Calculated properties

formula, symmetry, system, theory, result, measured
Cu2MoO5, C2/m, -, HSE06 hybrid DFT, largest atomic moment 0.74 μB; magnetisation 0.00 T; lead of parallel spins over the best other order -5 meV per magnetic atom, -
PNF2, Cmc21, -, optB86b-vdW, net moment 0.00 μB/atom, -
indium tin sulfide (InSn2S4), "C2/m, No. 12", -, G₀W₀@r2SCAN, narrowing of the bands at the Fermi level by G0W0 from r2SCAN -2 %; occupied bandwidth by G0W0 from r2SCAN 8.04 eV; quasiparticle weight Z at the Fermi level by G0W0 from r2SCAN 0.666, -
W2C (tungsten hemicarbide), "P-31m, No. 162", (10-11) surface, r2SCAN meta-GGA, work function 4.01 eV, "W2C (phase not stated): work function = 4.58 eV (Richardson value, A = 190 A/cm2K2, thermionic emission)"
CuSr2GeSi2, "Pmm2, No. 25", spin-orbit: if heavy, r2SCAN with the coupling to phonons, "Sommerfeld coefficient γ in r2SCAN, with any correction for spin-orbit coupling 6.16 mJ/(mol K²)", -
NaBeSb, P63/mmc, -, "r2SCAN with the gap of HSE06, with independent particles", highest principal refractive index at 1550 nm 3.11, -
bismuth tin telluride (Bi2SnTe4), "R-3m, No. 166", -, HSE06 with spin-orbit coupling, inversion energy by HSE06 (negative if inverted) -0.43 eV, -
yttrium manganese oxide (Y3MnO7), "C2221, No. 20", -, "r2SCAN, with HSE06's ε∞", "highest vibration at Γ, with the longitudinal shift 711 cm⁻¹", -
FeSb2O6, "P42/mnm, No. 136", (112) surface, r2SCAN meta-GGA, work function 4.72 eV, -
Mn2O(BO3), P21/c, -, "HSE06, on the structure from r2SCAN+U", electronic permittivity 4.08, -
LiCoSbO4, Imma, -, HSE06 hybrid DFT, theoretical band gap 2.90 eV, -
zirconium tin oxide (ZrSnO4), "P2/c, No. 13", start: r²SCAN, GW (G₀W₀@r2SCAN), theoretical band gap 5.77 eV, -